Calculated properties

Q: What does B3LYP-D4/C-PCM give for the aqueous-phase attack of the OH⁻ ion that cleaves the Si–N bond of SiF3-NHSi(NH2)3 (a cluster representing silicon nitride) (3 further explicit waters, etchant at 1 mol/L, associative path) (remark: this method missed its lab check; ωB97M-V's Si-N barriers are far below those from measured etch rates)?
A: The free energy rise between the two structures that determine the ωB97M-V barrier (25 °C) is 61.3 kJ mol⁻¹.

Q: What does B3LYP-D4/C-PCM give for the aqueous cleavage of the Si-O bond of Si(CH3)(OH)2-OSi(OH)3 (a cluster model of a low-k organosilicate) by HF with H3PO4 (3 further explicit waters, etchant at 1 mol/L, its parts already together, associative path) (remark: this method missed its lab check)?
A: The free energy rise between the two structures that determine the ωB97M-V barrier (25 °C) is 53.3 kJ mol⁻¹.

Q: What does B3LYP-D4/C-PCM give for the aqueous cleavage of the Sc-N bond of ScCl2(H2O)-NHSc(OH)2(H2O) (a cluster model of ScN) by F⁻ (3 further explicit waters, etchant at 1 mol/L, a path on which the metal first binds the new group) (remark: this method missed its lab check; the metal has fewer neighbors than in many solids, so may react far more easily than its film; the metal may hold too few waters; ωB97M-V's barriers on metals are below measured ones; forms with a further bridge, which can be much lower, were left out)?
A: The free energy rise between the two structures that determine the ωB97M-V barrier (25 °C) is 64.2 kJ mol⁻¹.

Task: estimate the B3LYP-D4/C-PCM result for the cleavage of the Si–Br bond in Si(SiH3)3–Br (a cluster model of halogen-etched silicon) by HF in aqueous solution (1 further explicit water, etchant at 1 mol/L, associative path) (remark: this method missed its lab check).
Answer: free energy rise between the two structures that determine the ωB97M-V barrier (25 °C) 48.7 kJ mol⁻¹

Q: What does B3LYP-D4/C-PCM give for F⁻-induced Ga–N bond scission in the GaN model cluster GaF2(H2O)-NHGa(OH)2(H2O) in water (3 further explicit waters, etchant at 1 mol/L, a path on which the metal first binds the new group) (remark: this method missed its lab check; the metal has fewer neighbors than in many solids, so may react far more easily than its film; the metal may hold too few waters; ωB97M-V's barriers on metals are below measured ones; forms with a further bridge, which can be much lower, were left out)?
A: The free energy rise between the two structures that determine the ωB97M-V barrier (25 °C) is 59.7 kJ mol⁻¹.

Q: What does B3LYP-D4/C-PCM give for neutral hydrolysis in water of the Sc–O bond in the Sc silicate cluster model Sc(OH)2(H2O)–OSi(OH)3 (3 further explicit waters, in pure water, hydrolysis) (remark: this method missed its lab check; the metal has fewer neighbors than in many solids, so may react far more easily than its film; the metal may hold too few waters; ωB97M-V's barriers on metals are below measured ones; forms with a further bridge, which can be much lower, were left out)?
A: The free energy rise between the two structures that determine the ωB97M-V barrier (25 °C) is 42.6 kJ mol⁻¹.

Q: What does B3LYP-D4/C-PCM give for the oxidative attack of H2SO5 on the Si–Ge bond of the Si(GeH3)2(OH)–GeH3 cluster model of SiGe in water (3 further explicit waters, etchant at 1 mol/L, its parts already together, multistep oxidation) (remark: this method missed its lab check; ωB97M-V's barriers for Ge and SiGe are far above those from measured etch rates)?
A: The free energy rise between the two structures that determine the ωB97M-V barrier (25 °C) is 73.1 kJ mol⁻¹.

Task: estimate the B3LYP-D4/C-PCM result for the aqueous cleavage of the Si-C bond of Si(OH)3-CH2Si(OH)3 (a cluster model of SiC or SiCO) by water (3 further explicit waters, in pure water, associative path) (remark: this method missed its lab check).
Answer: free energy rise between the two structures that determine the ωB97M-V barrier (25 °C) 167.3 kJ mol⁻¹

Task: estimate the B3LYP-D4/C-PCM result for the aqueous oxidation of the Ge-Ge bond of Ge(OH)2-Ge on an edge of a ten-atom cage cut from germanium and capped with H, as on a (100) face (a cluster model of germanium) by H2O2 (3 further explicit waters, etchant at 1 mol/L, one-step oxidation) (remark: this method missed its lab check; ωB97M-V's barriers for Ge and SiGe are far above those from measured etch rates).
Answer: free energy rise between the two structures that determine the ωB97M-V barrier (25 °C) 118.7 kJ mol⁻¹

Task: estimate the B3LYP-D4/C-PCM result for aqueous Ge-Si scission with OH⁻ as the etching species (GeH2(SiH3)-SiH3 cluster for SiGe) (6 further explicit waters, etchant at 1 mol/L, direct path with no adduct) (remark: this method missed its lab check; ωB97M-V's barriers for Ge and SiGe are far above those from measured etch rates).
Answer: free energy rise between the two structures that determine the ωB97M-V barrier (25 °C) 124.9 kJ mol⁻¹

Task: estimate the B3LYP-D4/C-PCM result for wet-etch cleavage of the Si–Sb linkage in SiF3–SbH2 by OH⁻ in aqueous solution, a cluster model for antimony-doped silicon (3 further explicit waters, etchant at 1 mol/L, associative path) (remark: this method missed its lab check).
Answer: free energy rise between the two structures that determine the ωB97M-V barrier (25 °C) 29.4 kJ mol⁻¹

Q: What does B3LYP-D4/C-PCM give for the aqueous cleavage of the Si-H bond of SiH(NH2)2-H (a cluster model of hydrogen-rich nitride or polysilazane) by HF (3 further explicit waters, etchant at 1 mol/L, associative path) (remark: this method missed its lab check; probably overstates the barrier, as another protonated group would leave first)?
A: The free energy rise between the two structures that determine the ωB97M-V barrier (25 °C) is 93.0 kJ mol⁻¹.

Task: estimate the B3LYP-D4/C-PCM result for the aqueous cleavage of the Si-C bond of Si(OH)3-CF3 (a cluster model of a low-k film, as made or after a plasma) by HF2⁻ (3 further explicit waters, etchant at 1 mol/L, associative path) (remark: this method missed its lab check).
Answer: free energy rise between the two structures that determine the ωB97M-V barrier (25 °C) 61.7 kJ mol⁻¹

Q: What does B3LYP-D4/C-PCM give for the acidic hydrolysis of SiH3-OH at the Si-O bond by H3O⁺ in aqueous solution (3 further explicit waters, etchant at 1 mol/L, associative path) (remark: this method missed its lab check; probably too high, as the hydronium must stay beside the bond)?
A: The free energy rise between the two structures that determine the ωB97M-V barrier (25 °C) is 48.3 kJ mol⁻¹.

Q: What does B3LYP-D4/C-PCM give for Si–O bond scission in Si(OH)3-OSiH3, a molecular model of SiO2, via acidic hydrolysis with H3O⁺ in water (6 further explicit waters, etchant at 1 mol/L, associative path) (remark: this method missed its lab check; probably too high, as the hydronium must stay beside the bond)?
A: The free energy rise between the two structures that determine the ωB97M-V barrier (25 °C) is 80.2 kJ mol⁻¹.

Task: estimate the B3LYP-D4/C-PCM result for Ge-O bond breaking by HCl(aq) in a cluster model of germanium (Ge(GeH3)3-OH) (3 further explicit waters, etchant at 1 mol/L, its parts already together, direct path with no adduct) (remark: this method missed its lab check; a deeper minimum may come first, from which it would be higher).
Answer: free energy rise between the two structures that determine the ωB97M-V barrier (25 °C) 30.9 kJ mol⁻¹

Task: estimate the B3LYP-D4/C-PCM result for the aqueous cleavage of the Si-Si bond of Si(SiH3)2(OH)-SiH3 (a cluster model of silicon) by water (helped by NH3) (3 further explicit waters, etchant at 1 mol/L, direct path with no adduct) (remark: this method missed its lab check).
Answer: free energy rise between the two structures that determine the ωB97M-V barrier (25 °C) 77.3 kJ mol⁻¹

Q: What does B3LYP-D4/C-PCM give for the aqueous cleavage of the Si-Si bond of SiH-Si under the dimer of a nine-atom cage cut from Si(100) and capped with H (a cluster model of silicon) by HF2⁻ (3 further explicit waters, etchant at 1 mol/L, associative path) (remark: this method missed its lab check)?
A: The free energy rise between the two structures that determine the ωB97M-V barrier (25 °C) is 130.1 kJ mol⁻¹.

Task: estimate the B3LYP-D4/C-PCM result for Si(OH)3-OSi(CH3)3 (cluster model of a silylated oxide or low-k film) undergoing Si-O bond cleavage by HF in water (3 further explicit waters, etchant at 1 mol/L, associative path) (remark: this method missed its lab check).
Answer: free energy rise between the two structures that determine the ωB97M-V barrier (25 °C) 72.1 kJ mol⁻¹

Q: What does B3LYP-D4/C-PCM give for the oxidation of the Si–H bond in the silicon cluster model Si(SiH3)3–H by aqueous H2O2 (2 further explicit waters, etchant at 1 mol/L, multistep oxidation) (remark: this method missed its lab check)?
A: The free energy rise between the two structures that determine the ωB97M-V barrier (25 °C) is 134.5 kJ mol⁻¹.

Q: What does B3LYP-D4/C-PCM give for aqueous HO2⁻ attack breaking the Si-O bond of Si(CH3)(OH)2-OSi(OH)3, a low-k organosilicate cluster model, with no O-O cleavage in HO2⁻ (3 further explicit waters, etchant at 1 mol/L, associative path) (remark: this method missed its lab check)?
A: The free energy rise between the two structures that determine the ωB97M-V barrier (25 °C) is 85.5 kJ mol⁻¹.

Task: estimate the B3LYP-D4/C-PCM result for the aqueous cleavage of the Ge-O bond of GeH(GeH3)2-OH (a cluster model of germanium) by OH⁻ (3 further explicit waters, etchant at 1 mol/L, associative path) (remark: this method missed its lab check).
Answer: free energy rise between the two structures that determine the ωB97M-V barrier (25 °C) 42.5 kJ mol⁻¹

Task: estimate the B3LYP-D4/C-PCM result for oxidation in aqueous solution of the Si-Si bond in Si(OH)-Si at a corner atom of a ten-silicon-atom cage capped with H, mimicking a (111) face, by H2O2 together with HCl (3 further explicit waters, etchant at 1 mol/L, its parts already together, multistep oxidation) (remark: this method missed its lab check).
Answer: free energy rise between the two structures that determine the ωB97M-V barrier (25 °C) 105.9 kJ mol⁻¹

Q: What does B3LYP-D4/C-PCM give for the aqueous cleavage of the Si-As bond of SiF3-AsH2 (a cluster model of arsenic-doped silicon) by OH⁻ (3 further explicit waters, etchant at 1 mol/L, associative path) (remark: this method missed its lab check)?
A: The free energy rise between the two structures that determine the ωB97M-V barrier (25 °C) is 44.8 kJ mol⁻¹.

Task: estimate the B3LYP-D4/C-PCM result for the aqueous cleavage of the Si-N bond of Si(NH2)3-NH2 (a cluster model of silicon nitride) by acid hydrolysis with H3O⁺ (1 further explicit water, etchant at 1 mol/L, associative path) (remark: this method missed its lab check; with so few waters the barrier may be far off; ωB97M-V's Si-N barriers are far below those from measured etch rates).
Answer: free energy rise between the two structures that determine the ωB97M-V barrier (25 °C) 24.2 kJ mol⁻¹

Task: estimate the B3LYP-D4/C-PCM result for the aqueous cleavage of the Si-O bond of SiH(GeH3)2-OH (a cluster model of SiGe) by F⁻ (3 further explicit waters, etchant at 1 mol/L, associative path) (remark: this method missed its lab check; rough, as its top isn't a saddle).
Answer: free energy rise between the two structures that determine the ωB97M-V barrier (25 °C) 94.9 kJ mol⁻¹

Task: estimate the B3LYP-D4/C-PCM result for Si–N bond cleavage by H3PO4 together with H3O⁺ in the silicon nitride cluster model Si(NH2)2F-N(SiH3)2 in aqueous solution (3 further explicit waters, etchant at 1 mol/L, its parts already together, associative path) (remark: this method missed its lab check; probably overstates the barrier, as another protonated group would leave first; ωB97M-V's Si-N barriers are far below those from measured etch rates).
Answer: free energy rise between the two structures that determine the ωB97M-V barrier (25 °C) 28.7 kJ mol⁻¹

Q: What does B3LYP-D4/C-PCM give for the aqueous oxidation of the Si-Si bond of Si(OH)3-SiH2PH2 (a cluster model of phosphorus-doped silicon) by HO2⁻ (3 further explicit waters, etchant at 1 mol/L, multistep oxidation) (remark: this method missed its lab check)?
A: The free energy rise between the two structures that determine the ωB97M-V barrier (25 °C) is 42.9 kJ mol⁻¹.

Q: What does B3LYP-D4/C-PCM give for the aqueous cleavage of the Si-N bond of Si(OH)3-N(SiH3)2 (a cluster model of silicon nitride) by water (helped by acetic acid) (3 further explicit waters, etchant at 1 mol/L, associative path) (remark: this method missed its lab check; ωB97M-V's Si-N barriers are far below those from measured etch rates)?
A: The free energy rise between the two structures that determine the ωB97M-V barrier (25 °C) is 75.8 kJ mol⁻¹.

Q: What does B3LYP-D4/C-PCM give for the oxidation of the Si–H bond in the silicon cluster model Si(SiH3)2(OH)–H by aqueous H2SO5 (3 further explicit waters, etchant at 1 mol/L, its parts already together, multistep oxidation) (remark: this method missed its lab check)?
A: The free energy rise between the two structures that determine the ωB97M-V barrier (25 °C) is 100.5 kJ mol⁻¹.

Task: estimate the B3LYP-D4/C-PCM result for the breaking of the Si-N bond of Si(SiH3)3-NHSiH3 by HF in water (silicon-rich nitride cluster model) (3 further explicit waters, etchant at 1 mol/L, associative path) (remark: this method missed its lab check; ωB97M-V's Si-N barriers are far below those from measured etch rates).
Answer: free energy rise between the two structures that determine the ωB97M-V barrier (25 °C) 65.1 kJ mol⁻¹

Q: What does B3LYP-D4/C-PCM give for the aqueous cleavage of the Ge-Si bond of Ge(SiH3)(OH)2-SiH3 (a cluster model of SiGe) by water (4 further explicit waters, in pure water, associative path) (remark: this method missed its lab check; ωB97M-V's barriers for Ge and SiGe are far above those from measured etch rates)?
A: The free energy rise between the two structures that determine the ωB97M-V barrier (25 °C) is 152.3 kJ mol⁻¹.